DFT results

orthorhombic ordered Rb0.5Li0.5Cl(100) (Cmcm), film 8.2 angstroms in thickness | GGA-PBEsol | electron affinity χ: 1.78 eV
monoclinic Ti3NiPt3Bi4 (Cm) | HSE | E_form: -0.59 eV/atom
orthorhombic TiMo3S6Se2 (Pmm2), neutral missing Se atom, supercell of 48 atoms | r²SCAN | density of states within about 0.4 eV of the Fermi energy: 0.350 states/eV per atom
CuPbAsO4 (P-1), (001) surface, 15.0 Å film | r²SCAN | calculated band gap E_g: 1.85 eV